r²SCAN predicts that orthorhombic bismuth orthotantalate has an energy of formation of -2.43 eV per atom.

B3LYP gives CaZn15Be16Se32 in I-4 an energy of formation of -0.97 eV per atom.

r²SCAN gives the zirconium nickel arsenide Zr2Ni3As3 in Pnma, orthorhombic an energy of formation of -0.86 eV per atom.

r2SCAN+D4 gives the neodymium boride NdB in R-3m, rhombohedral an energy of formation of -0.30 eV per atom.

r2SCAN+rVV10 gives BaMgPb11 intermetallic in C2/m, monoclinic an energy of formation of -0.13 eV per atom.

vdW-DF3-opt2 gives HfGeTe4 in Cmc21, orthorhombic an energy of formation of -0.45 eV per atom.

r²SCAN gives LiY3Zn2 intermetallic in P-3m1, trigonal an energy of formation of -0.24 eV per atom.

HSE gives luzonite-type In0.25Ga0.75P in P-43m, cubic an energy of formation of -0.45 eV per atom.

r²SCAN predicts that the cobalt indium vanadium oxide CoIn12V3O28 in Imm2, orthorhombic has an energy of formation of -1.88 eV per atom.

r²SCAN gives the calcium bismuth oxide Ca5Bi3O in P63/mcm, hexagonal an energy of formation of -1.45 eV per atom.

HSE gives CaAg2SiS4 in I222, orthorhombic an energy of formation of -0.92 eV per atom.

r²SCAN gives Mg2PdCu3 intermetallic in R-3m, rhombohedral an energy of formation of -0.27 eV per atom.

r²SCAN predicts that Mn13Si3 in P4mm has an energy of formation of -0.15 eV per atom.

r²SCAN gives ZnTi4N3 in P63/mmc an energy of formation of -1.56 eV per atom.

r²SCAN predicts that Ba3Al5 intermetallic in P63/mmc, hexagonal has an energy of formation of -0.29 eV per atom.

r²SCAN gives the strontium indium ruthenium oxide Sr2InRuO6 in C2/m, monoclinic an energy of formation of -2.22 eV per atom.

r²SCAN predicts that VFeSb in F-43m has an energy of formation of -0.12 eV per atom.

r2SCAN+rVV10 gives Suzuki-type Li6MgBr8 an energy of formation of -1.73 eV per atom.

r2SCAN+rVV10 gives Cd5In2Te8 in I-4m2 an energy of formation of -0.49 eV per atom.

r²SCAN gives melilite-type Ba2CoSi2O7 an energy of formation of -2.90 eV per atom.

r2SCAN+rVV10 predicts that the copper vanadium oxide CuV3O8 in C2/m, monoclinic has an energy of formation of -2.26 eV per atom.

r2SCAN+rVV10 predicts that Cs3GeTe3 in C2/c, monoclinic has an energy of formation of -1.01 eV per atom.

r2SCAN+rVV10 gives La3Pt4Ga7 intermetallic in C2/m, monoclinic an energy of formation of -0.95 eV per atom.

r²SCAN gives SrRh6Ge4 in P-6m2 an energy of formation of -0.68 eV per atom.